calcium squarate (#141), point defect v_O×, pure-element reservoirs, 36-atom supercell by r²SCAN+D3(BJ) => E_form 4.5 eV
SnAg₂Te₃ (#9), point defect v_Sn×, 36-site supercell by PBEsol => avg. 1NN radial relaxation around the defect (+ outward, − inward) -0.474 Å, largest atomic shift in the host crystal 0.602 Å
Li2Pb2S3 (C2/m) by PET-MAD-S 1.6 (machine-learned potential) => average volume per atom 23 Å3/atom
ordered Hg₀.₁₂₅Zn₀.₈₇₅S₀.₈₇₅Te₀.₁₂₅ (#6), point defect Ag_Zn (site 7 of 7), 1 in every 14 substituted by PBEsol (remark: doubtful) => total spin moment m_s of the cell 0.094 μB, largest on-site spin moment 0.016 μB
Au₈Pd₂Y (#12), (100) face, slab thickness = 14.4 Å by PBEsol => WF 4.9 eV
Ni₂SbTe₃ (#164), point defect Ga_Ni (next to 6 Te), 1 in every 12 substituted by LDA (remark: doubtful: it includes the strain energy of another functional's geometry) => substitutional energy 0.5 eV
Pd₅Ti₃ (#123), point defect Cd_Ti (next to 9 Pd and 5 Ti), 16.7% Cd doping by r²SCAN => average DOS within approximately ±0.4 eV of the Fermi level 0.639 states/eV per atom
ZrTeS₄ (#10), 2D slab, 4L by rVV10 (remark: doubtful) => average electron effective mass 0.38 m_0